First-principles data

OH-terminated α-cristobalite SiO2(101), 4.9 single SiOH/nm², reaction O-AlMe2* + O3 → O-AlMe(OOOMe)* (oxidant's insertion; following O-H* + AlMe3 → O-AlMe2* + CH4; the grafted Al is bonded to one O and one OH of the surface), 1.63 nm² simulation cell / RPBE//r2SCAN+rVV10 (remark: not checked against measurements; the surface has already gained unpaired spins) / adsorption energy of the reactant before it reacts (negative values mean binding) -0.43 eV
clean Ge(111)-2×2 adatom surface, reaction SbCl3(g) → SbCl2* + Cl* (dissociative adsorption; SbCl2 goes to the Ge rest atom and Cl to the Ge adatom) at an adatom and the nearest rest atom (bare Ge and bare Ge), 1.66 nm² simulation cell / HSE06-D3(BJ)//r2SCAN+rVV10 (remark: not checked against measurements) / adsorption energy of the reactant before it reacts (negative values mean binding) -1.05 eV / overall reaction energy, from the separated reactants to the product -2.04 eV